Calculated properties

Within LC-ωPBE-D3(BJ)/SMD//B3LYP-D4, InCl$_2$(H$_2$O)–SbH$_2$ + H$_3$O⁺(aq) (In–Sb acid hydrolysis, InSb cluster model) (explicit solvation by 3 extra waters, 1 molar etchant, hydrolytic mechanism) (remark: this method missed its lab check; the change with temperature is unreliable; the metal has fewer neighbors than in many solids, so may react far more easily than its film; the metal may hold too few waters; ωB97M-V's barriers on metals are below measured ones) is found to have a log10 of the Eyring rate constant per bond (s⁻¹) at 80 °C and 1 M etchant of -1.7 and a log10 of the Eyring rate constant per bond (s⁻¹) at 160 °C and 1 M etchant of -0.8. Within ωB97M-V//ωB97X-D3(BJ), PtCl2(CO) + PH3 → PtH(PH2)Cl2(CO) (gas phase, oxidative addition) (remark: this method missed its lab check on transition metals' reaction enthalpies; a species has a lower, rearranged form; the bond is only partly broken in the product) is found to have an enthalpy change from reactants to products at 298 K of -83.3 kJ mol⁻¹, a free enthalpy of reaction Δ$_r$G at 100 °C and 1 bar of -27.4 kJ mol⁻¹, a free enthalpy of reaction Δ$_r$G at 200 °C and 1 bar of -12.4 kJ mol⁻¹, a free enthalpy of reaction Δ$_r$G at 300 °C and 1 bar of 2.3 kJ mol⁻¹ and a free enthalpy of reaction Δ$_r$G at 400 °C and 1 bar of 16.9 kJ mol⁻¹. The reaction Si-N + CH3OH → Si-OCH3 + H-N of one molecule with one Si-N bond in a-SiOCN (11 at.% H, Si$_{40}$O$_{40}$N$_{18}$C$_{10}$H$_{14}$ supercell) (one bond of length 1.75 Å, chosen for low product energy, between the attacked Si (bound to 2 O and 2 N) and the departing N (bound to 3 Si, at 125° and 126° to the bond)) was studied in r2SCAN+rVV10 (remark: this method missed its lab check on reaction energies; the glass is a bond-switching model), where its product-state energy with the free molecule plus empty glass as the zero of energy (negative = more stable) equals -1.50 eV. HCOOH on N(CH$_3$)$_2$-precovered Mo(110) (2.7 N(CH$_3$)$_2$/nm²) (cell cross-section 1.12 nm^2) was studied in rev-vdW-DF2, where its net Bader charge of the adsorbate equals -1.03 e, its Δφ on adsorption equals -0.16 eV and its highest adsorbate normal-mode frequency (harmonic approximation) equals 3486 cm-1. O migration by the interstitial mechanism in MoN (Pnma) (at rest O takes a site of N and pushes that atom out, at the highest saddle for diffusion along [010], O next to 2 Mo and 2 N) was studied in r²SCAN, where its shortest oxygen-molybdenum distance equals 1.80 Å, its shortest oxygen-nitrogen distance equals 2.25 Å, its d(O–nearest ideal Mo site) equals 1.32 Å and its O hop length equals 1.74 Å. Within r2SCAN on HSE06 geometries, the C$_\text{O}$–Vac$_\text{O}$ center in monoclinic gallium oxide (charge -1, spin 1/2, on the O site with 3 Ga at a mean 1.91 Å and the O site with 4 Ga at a mean 2.01 Å, about Cs symmetry, nucleus: Ga with 3 O at 1.86 to 1.89 Å, with the most spin) (remark: this charge is never the stable one) is found to have a ⁶⁹Ga quadrupolar coupling constant C$_Q$ of -7.28 MHz and a Voronoi spin population of the atom of 0.518 electrons. Within HSE, the Si$_\text{Hf}$–W$_\text{Hf}$ center in baddeleyite-type hafnium oxide (charge -1, spin 1/2, about C1 symmetry, nucleus: O with 2 Hf at 2.03 to 2.09 Å and 1 W at 2.09 Å, 2.09 Å from the atom with the most spin) (remark: may be spin-contaminated) is found to have a local p-channel spin population (PAW-sphere projection) of 0.021 electrons. A surface Ti atom (bonded to 5 N, and to S of the adsorbate; 0.4 Å above the adsorbate-free surface's top heavy atom) beside adsorbed atomic S on clean (100) surface of TiN (adsorbate coverage of 0.86 per nm²) was studied in r2SCAN ΔSCF on r2SCAN+rVV10 geometries (remark: its lab check passed, but had no case like this; a bond of the surface opens), where its binding energy offset of the titanium 2p3/2 photoemission peak from the substrate's own peak equals 0.47 eV, its initial-state term of ΔE$_B$(Ti 2p3/2) relative to the substrate line equals -0.05 eV and its Ti 2p3/2 final-state shift vs. the substrate line equals 0.52 eV. Within r2SCAN+rVV10 on rev-vdW-DF2 geometries, an ordered monolayer of the carboxylic acid C13H26O2 (R-COOH → RCOO* + ½ H2, R = dodecyl) on bare W(110) substrate (remark: not checked against measurements; a small difference, which magnifies errors; at one density or more, a carboxylate has bent over, and binds through its carbon too) is found to have an incremental reaction energy per added molecule (4.04 → 4.72 nm⁻², negative if exothermic) of -4.1 eV. The O atom (of those within 4 Å) whose 1s level changes most at an O vacancy holding one H (charge +1) in gallium zinc oxide (amorphous, 1 Ga per 5 Zn) was studied in r2SCAN ΔSCF (remark: not checked against measurements; a learned potential made the glass; without the cell's charged background, about 0.2 eV higher per unit of positive charge; some sites include a lasting rearrangement of the glass), where its average O 1s binding energy shift of the 3 O atoms coordinated by 4 Zn, with respect to the O average in the defect-free film equals 0.30 eV. A Ti atom (bonded to 4 Cl, and to Co of the surface) of intact adsorbed TiCl4 on adsorbate-free Co(0001) (adsorbate coverage of 1.19 per nm²) was studied in RPBE ΔSCF on r2SCAN+rVV10 geometries (remark: its lab check passed, but had no case like this; its calibration, in a metal, may not carry over; about the mean of a spin-split line; less sure for a transition metal in a compound), where its BE(Ti 2p3/2) relative to the Fermi edge with single-line experimental calibration equals 454.34 eV. Mg on B's site next to Si on B's site in BN (F-43m) (charge +1, spin 1/2, about Cs symmetry, nucleus: N with 4 B at 1.56 to 1.57 Å, 2.32 Å from the atom with the most spin) was studied in DD-PBE0 on HSE06 geometries, where its a$_{iso}$(¹⁴N) equals 5.32 MHz, its dipolar hyperfine coupling T of ¹⁴N (A∥ = A$_{iso}$ + 2T) equals 4.66 MHz, its ¹⁴N NQCC equals 0.60 MHz and its Voronoi spin population of the atom equals 0.072 electrons. Within PBEsol at r2SCAN's lattice, the Si$_\text{C}$–N$_\text{i}$ center in 4H-silicon carbide (4H polytype, charge +1, C1 symmetry, local vibrational mode: the 3rd highest of 5, in a phonon gap) (remark: its lab check passed, but had no case like this) is found to have a harmonic frequency ω of 666 cm-1. Within harmonic transition-state theory on rev-vdW-DF2, Al–I bond cleavage in Al(CH$_3$CH(CH$_2$)CH$_3$)2I* to give Al(CH$_3$CH(CH$_2$)CH$_3$)2* and I* on the Al-terminated (110) surface of Al$_3$Ti (remark: this method missed its lab check on barriers; no saddle, as the path falls straight to the products; further bonds break past the saddle) is found to have a lg(k$_{fwd}$/s⁻¹) at 200 °C of 12.5, a lg(k$_{fwd}$/s⁻¹) at 300 °C of 12.4, a lg(k$_{fwd}$/s⁻¹) at 400 °C of 12.4 and a log10 of the site-normalized backward rate constant in s⁻¹ at unit coverages, 300 °C of 10.2. Within PBEsol on HSE06 geometries, the C$_\text{O}$–S$_\text{O}$ center in alpha-quartz silica (charge +1, spin 1/2, about C1 symmetry, nucleus: Si with 3 O at 1.61 Å and 1 C at 1.86 Å, 1.86 Å from the atom with the most spin) (remark: the isotropic part lacks core polarization) is found to have an isotropic hyperfine constant a(²⁹Si) of 32.7 MHz and an A$_{dip}$(²⁹Si) (A∥ = A$_{iso}$ + 2A_dip) of 0.72 MHz. Within harmonic transition-state theory on r2SCAN+rVV10//rev-vdW-DF2, scission of surface-bound CHCCH(CH)O into surface-bound CHCHO and CHC on Rh(100) (remark: the same calculation in rev-vdW-DF2 missed its lab check on barriers) is found to have a lg(k$_{fwd}$/s⁻¹) at 200 °C of 7.7, a lg(k$_{fwd}$/s⁻¹) at 300 °C of 8.8, a lg(k$_{fwd}$/s⁻¹) at 400 °C of 9.5 and a log10 of the site-normalized backward rate constant in s⁻¹ at unit coverages, 300 °C of -1.6. An O atom (bonded to 1 In and 2 Ga; 2.71 Å from the defect) at an O vacancy holding one H (charge -1; as H on metal; the missing O was bonded to 3 Ga; nearest metals Ga at 1.6 Å, Ga at 1.7 Å, Ga at 2.1 Å, Ga at 3.4 Å and Ga at 3.5 Å) in amorphous phase of In-Ga-Zn-O with 1:4:1 cation stoichiometry was studied in LAK on r2SCAN geometries (remark: such values missed their lab check; a learned potential made the glass; metals trap two of the electrons, and in HSE06 such forms are almost never as stable as charge +1), where its nuclear quadrupole coupling constant C_Q of ¹⁷O equals 3.40 MHz. Within rev-vdW-DF2, interstitial nitrogen in the subsurface region of stepped Ru(10$\bar{1}$5) (weakest-bound of 10 N_ads per cell (9.9 nm⁻²) taken to its lowest-energy N_sub site ≤ 2.15 Å deep, the rest remaining N_ads) is found to have a vertical position of N above the clean surface's outermost atoms of -1.73 Å, a closest nitrogen–ruthenium contact distance of 1.92 Å, a distance d_N–N to the nearest neighbouring N of the overlayer of 3.07 Å and a Bader effective charge of N of -0.86 e. Within GGA-PBEsol, perovskite BaTiO3 with 1 Ga for Ti and 1 Ta for Ti in 8 formula units (lowest arrangement found, stress-free, space group Cm, pseudocubic axes a ≤ b ≤ c) (remark: not checked against measurements; includes local shifts around the defects) is found to have an average polar displacement of Ti along a of 0.060 Å, an average b-axis polar displacement of titanium atoms of 0.060 Å and a mean polar displacement Δ_Ti along c of 0.117 Å. H_i in a-In-W-O (In:W = 5:1) (site-averaged value) was studied in HISS (remark: a learned potential made the glass; not checked against measurements), where its lowest barrier for a single proton hop to another O in the +1 charge state equals 0.87 eV. Within transition-state theory on RPBE with PBEsol's prefactor, an Al monomer on Ir(110) (remark: the same calculation in r2SCAN+rVV10 missed its lab check on barriers) is found to have a k$_{hop}$ per path along the easiest direction (T = 25 °C) of 4.5e+07 s⁻¹, a k$_{hop}$ per path along the easiest direction (T = 100 °C) of 4.2e+08 s⁻¹, a k$_{hop}$ per path along the easiest direction (T = 250 °C) of 5.2e+09 s⁻¹ and a k$_{hop}$ per path along the easiest direction (T = 400 °C) of 2.1e+10 s⁻¹. Within a mean-field microkinetic model on r2SCAN+rVV10//rev-vdW-DF2 (worse than guessing on published processes), IrSi growth on Si-terminated IrSi(011) (unit cell with b < a < c) by thermal ALD with IrCl(CO)$_3$, SiHCl$_3$ and H$_2$ dosed in that order (doses: 10 Pa for 2 s then 100 Pa for 10 s then 100 Pa for 10 s, with 5 s purges) (remark: this model missed its lab check; growth from the precursor alone may be false; the model has no sink for the precursor's carbon, so any that stays limits growth; some by-products' volatility is assumed; self-limited growth, off the film's composition) is found to have a net Si deposition per ALD cycle at 200 °C of 0.00 atoms/nm². Within optB88-vdW//rev-vdW-DF2, the surface reaction SiCl$_2$F_ads → SiCl$_2$_ads + F_ads on C54-type TiSi$_2$(131) terminated by both Si and Ti atoms (axis convention a < b < c) (remark: the same calculation in rev-vdW-DF2 missed its lab check; no saddle, as the path falls straight to the products; further bonds break past the saddle) is found to have an energy of the highest point on the proposed path relative to the adsorbed reactant of 0.20 eV. Within HISS, the point defect Mn$_\text{Ti}$ in rutile (titanium dioxide) (spin magnetic moments of 4 and 3 μB in charge states +1 and 0, respectively) (remark: the same atoms are lower as another defect; depends on the cell's size; from an extrapolated curve; such barriers missed their lab check, and real ones can be far lower) is found to have a Marcus barrier for conduction-band electron capture by the +1 charge state of 0.73 eV. Within DD-r2SCAN, the Ca$_\text{Ga}$–Zn$_\text{Ga}$ center in wurtzite gallium nitride (ground-state structure at each charge state q) (remark: the pair may not be bound; not checked against measurements) is found to have a lowest principal value of the defect elastic dipole, q = -2, Fermi energy at the valence-band maximum (expansion positive) of 16.8 eV, an intermediate principal value of the elastic dipole tensor (positive = expansive) for charge state -2, Fermi level at the VBM of 17.1 eV and a maximum eigenvalue of the elastic dipole tensor P$_{ij}$ for q = -2 and E$_F$ = E$_{VBM}$ (positive = expansive) of 19.2 eV. S substituting for Ni at the coincidence interface of NiAl(110) with N-terminated wurtzite AlN(000-1) (one solute atom per 0.93 nm², matched at 8:11 surface cells, rotated by 12.4°, AlN strained by 3.7% and -2.7%) was studied in RPBE (remark: not checked against measurements; an idealized interface, with no sites tried inside the AlN; the solute relaxes over 1 Å off that site), where its segregation energy at the most stable site, relative to a substitutional site in bulk NiAl (negative = favorable segregation) equals -2.96 eV. Within HSE06 on r2SCAN geometries, a Zn atom (bonded to 5 O at 1.98 to 2.21 Å) in indium zinc oxide (amorphous, 2 In per 1 Zn) (melt-quench model no. 3, without defects) (remark: such values missed their lab check; a learned potential made the glass) is found to have a QCC C_Q for Zn-67 of -12.6 MHz. Within r²SCAN, an H atom (neighbours Ga at 1.56 Å (which has 3 O), In at 2.24 Å (5 O); nearest O at 2.69 and 2.85 Å) at an O vacancy holding one H (charge -1; as H on metal; the missing O was bonded to 2 In and 1 Ga; nearest metals Ga at 1.9 Å, In at 2.3 Å, In at 2.5 Å, In at 3.6 Å and Ga at 3.7 Å) in indium gallium oxide (amorphous, 1 In per 1 Ga) (remark: such values missed their lab check, which had only other elements; a learned potential made the glass; it may ionize in a larger cell; metals trap two of the electrons, and in HSE06 such forms are almost never as stable as charge +1) is found to have a quadrupolar coupling C_Q(²H) of 0.082 MHz and an electric-field-gradient (EFG) asymmetry η of 0.10. Within LDA, (Mg, Hf) co-doped layered hexagonal GaN with 8.33% Mg and 8.33% Hf on the cation sites, layers held flat (on a wurtzite-phase (0001) template at -2% epitaxial strain, single quasirandom Ga$_{40}$Mg$_4$Hf$_4$N$_{48}$ supercell) (remark: the same calculation in HSE06 missed its lab check) is found to have a calculated band gap E$_g$ (counting any defect levels) of 1.89 eV. Within DLPNO-CCSD(T)/CBS//B3LYP-D4 plus ωB97M-V/SMD solvation, aqueous-phase Si–H scission by HF$_2$⁻ in the Si(SiH$_3$)$_3$-H cluster model of Si (1 extra explicit H2O, 1 M etchant, associative mechanism) (remark: this method missed its lab check; with so few waters the separated reactants lie too high, so the etchant seems too reactive) is found to have a G(reactant complex) − G(separated reactants) at 25 °C of 35.6 kJ mol⁻¹, a Gibbs free energy of the first transition state (Si-F bond formation) relative to the separated reactants at 25 °C of 78.5 kJ mol⁻¹, a ΔG of the adduct intermediate with respect to the separate reactants at 25 °C of 73.1 kJ mol⁻¹ and a free energy of the product complex with respect to the isolated reactants at 25 °C of -26.2 kJ mol⁻¹. A Ga atom (bonded to 4 O; 3.66 Å from the defect) at an O vacancy (charge 0; the missing O was bonded to 3 Ga; nearest metals Ga at 1.6 Å, Ga at 2.5 Å, Zn at 2.6 Å, Ga at 2.6 Å and Ga at 3.3 Å) in amorphous In-Ga-Zn oxide (In:Ga:Zn = 1:3:2) was studied in HSE06 on r2SCAN geometries (remark: such values missed their lab check; a learned potential made the glass), where its nuclear quadrupole coupling constant C_Q of ⁷¹Ga equals 9.4 MHz. N$_\text{i}$ diffusion in hexagonal tungsten carbide (P$\bar{6}$m2) (in its stable configuration N displaces C and occupies its site, at the highest-energy transition state for 3D diffusion, N coordinated by 1 C and 1 W) was studied in r²SCAN, where its shortest nitrogen-carbon distance equals 1.42 Å, its shortest nitrogen-tungsten distance equals 1.84 Å, its d(N–nearest ideal C site) equals 1.32 Å and its N hop length equals 1.34 Å.